First-principles data

Within PET-OMAD-S (machine-learned potential), TaNb2B6 (space group R-3m) is found to have a Voigt–Reuss–Hill shear modulus of 186.3 GPa, an aggregate Young's modulus Y (VRH) of 450.5 GPa, a highest zone-center phonon frequency of the computed cell of 778.0 1/cm, an excess enthalpy over a mechanical mixture of P6/mmm TaB2 and P6/mmm NbB2 of -4.716 meV atom⁻¹, a ν (Hill average) of 0.209 and a longitudinal wave velocity of the polycrystalline aggregate of 7.601 km/s.